DFT results

SiMeCl3 adsorbed on bare Cu(111) (adsorbed without dissociation, 1.14/nm²) was studied in r2SCAN+rVV10 (remark: at best metastable, as a reacted form is lower in r2SCAN+rVV10), where its shortest Cl-Cu bond length between adsorbate and surface equals 2.99 angstrom, its maximum change in Si–Cl bond length upon adsorption equals 0.014 angstrom, its maximum change in Si–C bond length upon adsorption equals -0.005 angstrom and its maximum change in C–H bond length upon adsorption equals 0.005 angstrom.